First-principles data

Calculations on Sb₂GeO₅ in No. 36 with SG4 yield a V/N of 13.9 Å³ per atom.